First-principles data

According to r²SCAN, Ba2LaVO6 [Cmc21] has a modulus of rigidity (G) of 27 GPa and a Young modulus of 70 GPa. According to r²SCAN, ScVO(BO₃) [Pnma] has a volumetric mass density of 3.89 g/cc, a signed distance to the hull of all other phases (positive above) of 55 meV/atom and a cohesive energy per atom of 6.71 eV per atom. At the r²SCAN level, La₂GdAu₃In₃ [Amm2] shows a volumetric mass density of 10.21 g/cc, a signed distance to the hull of all other phases (positive above) of 7 meV/atom, a cohesive energy per atom of 4.10 eV per atom and a total density of states (TDOS) at EF of 0.45 per eV per atom. At the HSE level, Rb₄SbBr [P4/mmm] shows a calculated E_gap of 0.54 eV. At the r²SCAN+rVV10 level, Sr₃InAs₃ [Pnma] shows a mean atomic volume of 29.2 Å3/atom. According to HSE, Ba3Ho2O6 [Cmcm] has a mean atomic volume of 18.5 Å3/atom. According to r²SCAN, PbCl2·2H2O [Cm] has a volumetric mass density of 3.44 g/cc, a signed distance to the hull of all other phases (positive above) of 13 meV/atom and a cohesive energy per atom of 3.42 eV per atom. At the the RPA on formation and cohesion (on r²SCAN's orbitals) level, tetragonal LiBO₂ shows an E_f (RPA) of -2.61 eV per atom and an E_coh (RPA) of 5.59 eV per atom. In experiments on LiBO2 (P21/c), the formation enthalpy is -243.4 kcal/mol (298 K, solution calorimetry). According to HSE, IrTeCl [P6₃/mmc] has a calculated E_gap of 2.01 eV. At the rev-vdW-DF2 level, SrSbSe₂F [P4/nmm] shows a vacuum level difference across the freestanding monolayer of 0.00 eV. At the r²SCAN level, Ti₂ZnB₂ [P4/mbm] shows a volumetric mass density of 5.52 g/cc, a signed distance to the hull of all other phases (positive above) of 123 meV/atom, a cohesive energy per atom of 5.30 eV per atom and a total density of states (TDOS) at EF of 0.29 per eV per atom. According to r²SCAN, Sm₃₀O₄₄(O₂) [C2/m] has a volumetric mass density of 7.68 g/cc and a signed distance to the hull of all other phases (positive above) of 23 meV/atom. According to r²SCAN, KCdCl₃ [Pnma] has a volumetric mass density of 3.30 g/cc, a signed distance to the hull of all other phases (positive above) of -16 meV/atom and a cohesive energy per atom of 2.92 eV per atom. Experimentally, it has a density of 3.33 g/cm³ (E24). According to GGA-PBE, ScRhSi [Pnma] has a volumetric mass density of 6.05 g/cc, a signed distance to the hull of all other phases (positive above) of -72 meV/atom, a cohesive energy per atom of 5.91 eV per atom and a total density of states (TDOS) at EF of 0.40 per eV per atom. According to GGA-PBE, Cd₂BP₅ [I4̄] has a magnetic moment of 0.00 μB/atom. According to r²SCAN+rVV10, CaPbF₆ [R3̄] has a mean atomic volume of 15.5 Å3/atom.